compound  symmetry  system  method  result
NaZrS2  R3m  -  PET-OMat-S (machine-learned potential)  volume 20.3 Å³/atom
MgZn7O8  #156  -3% biaxial strain in the (0001) plane, other dimensions held  DFT-PBEsol  mean distance to the nearest neighbour 1.934 Å; shortest distance from Mg to its first shell of neighbours 1.917 Å; longest distance from Mg to its first shell of neighbours 1.935 Å